First-principles data

DFT-PBE gives Tl2PdCl4 (P4/mmm) a formation energy of -0.9 eV/atom.